First-principles data

At the learned potential, on a structure that it relaxed and DFT didn't level, the LaCuBi2(001) surface (space group No. 129) shows a MLIP adsorption energy of H (MLIP-relaxed structure, no DFT relaxation) of 0.11 eV, a CH3 adsorption energy from a machine learning potential (structure relaxed with that potential, not DFT) of 0.79 eV and a machine-learning force field (MLFF) ΔE_ads(H) − ΔE_ads(CH3) after MLFF relaxation with no DFT refinement of -0.69 eV.

At the BEEF-vdW level, lanthanum mononitride (LaN) (space group No. 160) shows a net magnetic moment μ of 0.0 μB per atom.

According to r2SCAN+rVV10, LiBi2Th4Te3 (space group No. 166) has a mean atomic volume of 32 Å3/atom.

According to our DFT code (PBEsol), Si: silicon with 1 C and 1 Si added, in charge state +2, structure 82ff2a has an energy change from the start of 0.32 eV.

At the HSE06 hybrid DFT level, Cd2SF2 (space group P-3m1) shows a calculated band-gap energy of 2.2 eV.

At the r2SCAN meta-GGA level, NaLiSr2H6 (space group No. 14) shows a theoretical density of 2.61 g/cc, an energy above the lowest-energy combination of other phases of 54 meV atom⁻¹ and a cohesive energy (E_coh) of 2.53 eV/atom.

At the r2SCAN meta-GGA level, the RhPtGe(010) surface (space group No. 62) shows a work function φ of 4.9 eV.

At the DFT (PBE) level, V9Pt (space group No. 83) shows a theoretical density of 8.00 g/cc, an energy above the lowest-energy combination of other phases of 2 meV atom⁻¹, a cohesive energy (E_coh) of 5.59 eV/atom and a DOS at E_F of 0.99 per eV per atom.

At the DFT code (LDA) level, MoC on 2.8 nm HfO2 and 0.4 nm SiO2, cap plane with 1 Al shows a threshold voltage of 0.0446 V, a log10 gate leakage of -5.42 A/cm², an effective work function φ_eff of 4.25 eV and a work of separation per unit area of 3.69 J/m^2.

At the VASP (PBEsol) level, a crystal of ZnSe grown at anion share 0.31 and a temperature of 1000 °C, with phosphorus doping of 10^16.89 per cm³ (remark: in holes, at the solubility limit) shows a doping limit in cm⁻³ (log10) of 18.86.

According to r2SCAN meta-GGA, HgTiTe2 (space group No. 194) has a mean atomic volume of 30 Å3/atom.

According to VASP (PBEsol with hybrid band edges), aluminum-doped 4H-SiC with a doping concentration of 10^18.85 cm⁻³, grown at 1900 °C, an anion share of 0.5 and a hydrogen pressure of 10^−1 bar (remark: hydrogen from H2 or its compound with the anion, whichever gives it the lower chemical potential) has a log₁₀(p/cm⁻³) of 16.50, an acceptor level E_A of 0.354 eV and a dopant chemical potential relative to saturation of -0.762 eV.